Calculated properties

Within r2SCAN meta-GGA, Mg2PdBi (space group Pmma, No. 51) is found to have a reflectance at a wavelength of 450 nm of 59 %, a reflectance at a wavelength of 550 nm of 58 %, a reflectance at a wavelength of 633 nm of 66 % and a reflectance at a wavelength of 650 nm of 68 %. Within r2SCAN meta-GGA, RhCu5Zn6 (space group Cmmm, No. 65) is found to have a reflectance at a wavelength of 450 nm of 50 %, a reflectance at a wavelength of 550 nm of 64 %, a reflectance at a wavelength of 633 nm of 74 % and a reflectance at a wavelength of 650 nm of 76 %. Ta4Nb4Mo3 (space group C2/m) was studied in r2SCAN meta-GGA, where its reflectance at a wavelength of 450 nm equals 55 %, its reflectance at a wavelength of 550 nm equals 58 %, its reflectance at a wavelength of 633 nm equals 58 % and its reflectance at a wavelength of 650 nm equals 58 %. Within r2SCAN meta-GGA, ζ′-Au5Sn is found to have a reflectance at a wavelength of 450 nm of 59 %, a reflectance at a wavelength of 550 nm of 69 %, a reflectance at a wavelength of 633 nm of 76 % and a reflectance at a wavelength of 650 nm of 77 %.